We ran HISS+SOC on In₈Ga₄Sb₉P₃ (Fmm2) and found that its directionally averaged hole effective mass (harmonic mean) is 0.079 mₑ.

When Ag₂AlGaS₂Te₂ (C2) is calculated with PBEsol (remark: doubtful: two programs disagree under PBEsol), the directionally averaged hole effective mass (harmonic mean) is 0.489 mₑ.

We ran PBEsol on Lu2TaNbO8 (C2) and found that its directionally averaged hole effective mass (harmonic mean) is 1.752 mₑ and its LuTaO₄–LuNbO₄ mixing energy (C2/c endmembers as reference) is 0.081 meV per atom.

We ran LDA on In6Al3GaP10 (C2) and found that its directionally averaged hole effective mass (harmonic mean) is 0.196 mₑ.

When PbGe₂Br₆ (C2/m) is calculated with rVV10 (remark: doubtful), the directionally averaged hole effective mass (harmonic mean) is 1.169 mₑ.

We ran r2SCAN on Ba₄SO₃ (P4̄3m) (remark: doubtful) and found that its directionally averaged hole effective mass (harmonic mean) is 3.144 mₑ.

When SnSi₂N₄ (P2₁/m) is calculated with TPSS, the directionally averaged hole effective mass (harmonic mean) is 1.293 mₑ.

We ran BLYP on Al₂AsN (Cm) (remark: doubtful) and found that its directionally averaged hole effective mass (harmonic mean) is 0.673 mₑ.

When BaSrBi₄O₁₂ (C2/m) is calculated with vdW-DF (remark: doubtful), the directionally averaged hole effective mass (harmonic mean) is 4.187 mₑ.

When RbTlIn2ICl3 (Pm) is calculated with HSE06, the directionally averaged hole effective mass (harmonic mean) is 0.598 mₑ, the polycrystalline shear modulus in the Voigt-Reuss-Hill approximation is 3.09 GPa, the polycrystalline Young's modulus (Hill) is 8.30 GPa, the highest Gamma-point phonon wavenumber of the calculated cell is 136.6 cm⁻¹, the Poisson's ratio νH in the Hill approximation is 0.343 and the longitudinal sound velocity vl (polycrystalline) is 1.796 km s⁻¹.

We ran r2SCAN on lithium zinc orthophosphate (I4̄) and found that its directionally averaged hole effective mass (harmonic mean) is 2.794 mₑ.

We ran PBEsol on Cs₂KMoCl₆ (Fm3̄m) and found that its directionally averaged hole effective mass (harmonic mean) is 2.890 mₑ and its maximum local spin moment is 1.904 Bohr magnetons.

We ran r2SCAN+D3(BJ)+SOC on AcFBrI (R3m) (remark: doubtful) and found that its directionally averaged hole effective mass (harmonic mean) is 0.902 mₑ.

When CsRbAu2SSe (Pm) is calculated with PBEsol (remark: doubtful: it relaxed to a cell whose proportions differ from the given one's by over 8%), the directionally averaged hole effective mass (harmonic mean) is 0.317 mₑ.

When a free-standing 2D crystal of YSiTe₃ (P3̄1m) (2 layers) is calculated with rVV10, the directionally averaged hole effective mass (harmonic mean) is 0.244 mₑ.

When YScTa₂Ir₄Sb₂P₂ (Pm) is calculated with PBEsol, the directionally averaged hole effective mass (harmonic mean) is 0.680 mₑ and the YScTa₂Ir₄Sb₄–YScTa₂Ir₄P₄ mixing energy (Pm endmembers as reference) is 37.02 meV per atom.

We ran MVS on a sheet of beta-As2Te3 (R-3m) (2 layers) and found that its directionally averaged hole effective mass (harmonic mean) is 1.598 mₑ.

When a free-standing 2D crystal of tin(IV) oxide (P3̄m1) (3 layers) is calculated with LDA (remark: doubtful), the directionally averaged hole effective mass (harmonic mean) is 5.196 mₑ.

When Ir₄Sb₃AsTe₄ (P1) is calculated with PBEsol (remark: doubtful), the directionally averaged hole effective mass (harmonic mean) is 0.288 mₑ.

We ran PBEsol on HgMg3Te4 (Cm) and found that its directionally averaged hole effective mass (harmonic mean) is 0.187 mₑ.

When Cd₃HgS₄ (Pm) is calculated with PBEsol, the directionally averaged hole effective mass (harmonic mean) is 0.195 mₑ and the CdS–HgS mixing energy (R3m endmembers as reference) is 2.104 meV per atom.

When K₂Na₂ThO₄ (C2/m) is calculated with r2SCAN+D3(BJ)-ATM (remark: doubtful), the directionally averaged hole effective mass (harmonic mean) is 3.824 mₑ.

When YSc₂InN₄ (C2/m) is calculated with WC, the directionally averaged hole effective mass (harmonic mean) is 0.561 mₑ.

We ran vdW-DF-cx on Cs4Au2Cu2TeSe2S (P1) (remark: doubtful) and found that its directionally averaged hole effective mass (harmonic mean) is 0.482 mₑ.

When Pb3Sn2S3Se2 (I4mm) is calculated with GAM, the directionally averaged hole effective mass (harmonic mean) is 0.181 mₑ.

We ran r2SCAN+D4 on a free-standing 2D crystal of InSbS (C2/m) (1 layer) and found that its directionally averaged hole effective mass (harmonic mean) is 1.056 mₑ.

When wurtzite-stannite Ag₂ZnSiS₄ is calculated with r2SCAN, the directionally averaged hole effective mass (harmonic mean) is 1.031 mₑ.

When SrCaNCl (R3m) is calculated with SCAN+rVV10 (remark: doubtful), the directionally averaged hole effective mass (harmonic mean) is 2.821 mₑ.

When NaBi₂NbO₆ (P2₁/c) is calculated with r2SCAN+D3(BJ)-ATM (remark: doubtful), the directionally averaged hole effective mass (harmonic mean) is 0.830 mₑ.

When KAuCl₂ (C2/m) is calculated with PBEsol (remark: doubtful), the directionally averaged hole effective mass (harmonic mean) is 1.983 mₑ.

We ran r2SCAN on RbNaPtC₆N₆ (P312) (remark: doubtful) and found that its directionally averaged hole effective mass (harmonic mean) is 3.904 mₑ.

We ran r2SCAN on BaHSeI (Cmc2₁) and found that its directionally averaged hole effective mass (harmonic mean) is 1.897 mₑ.